DFT results

Crystal, Symmetry, System, Functional, Volume per atom [Å³/atom]
Y3InN4, R-3m, -0.8% uniaxial strain along [0001], SevenNet-l3i5 (machine-learned potential), 14.3
tetragonal BaPd2PAs, "P4mm, no. 99", -, PBEsol, 20.8
orthorhombic Au2Cu2In3Sn, "Pmm2, no. 25", "(010) biaxial strain, ε = +1%", PBE, 20.5
cubic Cu2NiAg, "F-43m, no. 216", pressurized to 10 GPa, PBE, 12.4
SnSi5C6, P3m1, -1.6% biaxial strain in the (0001) plane, PBE+D3, 11.0
monoclinic ordered Mg0.375Zn0.625O, "Pm, no. 6", -, SevenNet-0 (machine-learned potential), 12.3
cubic ordered Ta0.5Nb0.5Cr2, "F-43m, no. 216", "(001) biaxial strain, ε = -2%", PBEsol, 13.2
trigonal ordered Cd0.5Zn0.5Se, "P3m1, no. 156", "(0001) biaxial strain, ε = +1%", WC, 25.9
monoclinic ordered PbS0.375Se0.625, "P2/m, no. 10", -, PBEsol, 27.4
B20 ruthenium monosilicide, -, -, PBE, 13.3
hexagonal BeSc2P2S, "P-6m2, no. 187", pressurized to 6 GPa, PBE, 19.7
shandite Co3InSnS2, -, "(11-20) biaxial strain, ε = -1.5%", PBE, 15.5